- rhombohedral Y2Fe9Si8 (space group R-3m): r2SCAN meta-GGA volume 13.3 Å³/atom
- LiRe2O6 (space group Immm): r2SCAN meta-GGA density 7.78 g/cm³, cohesive energy 5.57 eV/atom, states at Fermi level 0.292 per eV per atom
- monoclinic LaAuO2(SeO4) (space group P2/c): r2SCAN+rVV10 density 5.84 g/cm³, cohesive energy 4.57 eV/atom
- rhombohedral VMoF6 (space group R3): r2SCAN+U volume 13.2 Å³/atom